DFT results

## gaseous AsHPh, name: hydrido(phenyl)arsenic
ωB97X-D3(BJ) results
distance from central As to ligand H: 1.524 angstrom
distance from central As to ligand C: 1.916 angstrom
angle between the As–C and As–H bonds: 95 degrees